{"compound": "bixbyite In2O3 exposing an adsorbate-free (111) plane", "system": "surface O atom (bonded to N of the adsorbate; 1.7 Å above the adsorbate-free surface's top heavy atom) beside reacted NF3 (split into NO (with O from the slab, on O) and 3 × F (on In)), surface concentration Γ = 0.56 nm⁻²", "method": "r2SCAN+rVV10", "remark": "other products may be lower", "length of the O-N bond to the adsorbed species [Å]": 1.17}